Simulation summary

## trigonal Al6 Ir1 Si2 (space group P31m), platinum incorporated on the iridium sublattice, 1 of 6 replaced
WC results
remark: doubtful
density of states within about 0.4 eV of the Fermi energy: 0.272 states/eV per atom